Computed values

K₂Ac₂Hf₃O₁₀ (I4/mmm) / r2SCAN / number of 5d electrons per hafnium atom in filled states: 1.8 / band center ε_5d − E_VBM of occupied Hf states: -2.68 eV / number of 2p electrons per oxygen atom in filled states: 4.9 / band center ε_2p − E_VBM of occupied O states: -1.69 eV
Y₄Ir₂In₅ (P2/m) / r2SCAN / number of 4d electrons per yttrium atom in filled states: 2.1 / Y 4d-band center vs. EF (occupied states): -2.39 eV / number of 5d electrons per iridium atom in filled states: 8.1 / Ir 5d-band center vs. EF (occupied states): -2.53 eV / number of 5s electrons per indium atom in filled states: 1.2 / In 5s-band center vs. EF (occupied states): -5.59 eV